DFT results

1. Ag2Pd (space group Pnma), (001) surface, 9.1 Å thick layer: HSE06 workfunction 4.39 eV
2. Cu3NiCo2 (space group P3m1), (11-20) surface, 6.2 Å thick layer: r2SCAN workfunction 4.44 eV
3. Mg2PtPd3 (space group Cmmm), (010) surface, 18.2 Å film: PBEsol workfunction 4.49 eV
4. Pt8Ir (space group I4/mmm), (001) surface, 3.9 Å thick layer: r²SCAN+SOC workfunction 5.66 eV
5. Ni2LaSbN (space group Cmcm), (100) surface, 3.8 Å thick layer: MGGAC workfunction 3.12 eV
6. MoTi2CrN4 (space group P3m1), (11-20) surface, 5.6 Å thick layer: PBEsol workfunction 3.70 eV
7. NiVSi (space group Pnma), (100) surface, 5.9 Å thick layer: r2SCAN workfunction 4.33 eV
8. PdAgF4 (space group P21/c), (001) surface, 5.6 Å film: WC workfunction 6.92 eV
9. BaRhGe3 (space group I4mm), (100) surface, 11.3 Å film: r²SCAN+D3(BJ)-ATM workfunction 3.56 eV
10. Bi2NiAu (space group P-3m1), (10-10) surface, 3.8 Å thick layer: HSE06 (remark: doubtful) workfunction 4.28 eV
11. Sr2PdGe2 (space group C2/m), (010) surface, 6.6 Å film: LDA workfunction 2.95 eV
12. Ga2Pd7Sc (space group I4/mmm), (100) surface, 8.0 Å thick layer: HISS workfunction 4.38 eV
13. Al6PdLa2 (space group P-3m1), (10-10) surface, 21.0 Å thick layer: TASK workfunction 2.61 eV
14. Ni4CaSi2 (space group I4/mcm), (101) surface, 7.6 Å thick layer: MGGAC workfunction 3.81 eV
15. OsRuTe4 (space group P2/m), (110) surface, 6.4 Å thick layer: r2SCAN workfunction 4.58 eV
16. Sc6C2Bi3 (space group I4/mmm), (101) surface, 13.0 Å thick layer: HSE06 workfunction 3.09 eV
17. CuPd2Zr, thin film exposing the (100) face, ~8 Å thick ({110} of the parent tetragonal lattice), outermost Cu replaced by Ni: HSE06 workfunction 4.01 eV
18. RhPt2B (space group Pmmn), (100) surface, 5.6 Å film: HSE06 (remark: doubtful: the cells may differ in a second way, such as a distortion that only some of them made, so their differences needn't come from the stated change) workfunction 5.33 eV
19. Ni3Pt3Co, thin film exposing the (010) face, thickness ≈ 7 Å, indices referred to the ordered cell: PBEsol workfunction 5.23 eV
20. Ti3Nb3Ge2Si (space group P-62m), (10-10) surface, 11.8 Å film: HSE12s workfunction 4.03 eV
21. V2Pt (space group I4/mmm), (001) surface, 11.8 Å film: HSE12 workfunction 4.65 eV
22. PdBr3 (space group C2/m), sheet, 2 layers: optB88-vdW workfunction 6.06 eV
23. Ga2Ni5Sb (space group I4/mmm), (100) surface, 3.7 Å thick layer: LDA workfunction 4.66 eV
24. VTiGe (space group I4/mmm), (001) surface, 13.8 Å thick layer: HSE06 workfunction 3.44 eV
25. AlPd2Sr (space group R-3m), (10-10) surface, 10.0 Å thick layer: PBEsol workfunction 3.42 eV
26. Hf3Se2, neutral vacant Hf site (Va_{Hf}) (10-fold site) in a sheet, 20-site supercell: WC workfunction 4.20 eV
27. Zr2HfN (space group Cmc21), (100) surface, 4.8 Å thick layer: rev-vdW-DF2 workfunction 3.46 eV
28. AlNiCa (space group Pbcm), (010) surface, 11.2 Å thick layer: HSE06 workfunction 3.00 eV
29. Hf3SiC (space group Cmcm), (110) surface, 9.7 Å thick layer: r2SCAN workfunction 3.61 eV
30. PtPdCu2 (space group Fm-3m), (110) surface, 4.2 Å film: HISS+SOC workfunction 5.17 eV
31. Hf2S3 (space group C2/m), (010) surface, 5.3 Å thick layer: HSE06 workfunction 4.27 eV
32. Ru4Ni3 (space group C2/m), (001) surface, 22.8 Å film: r²SCAN+rVV10 workfunction 4.78 eV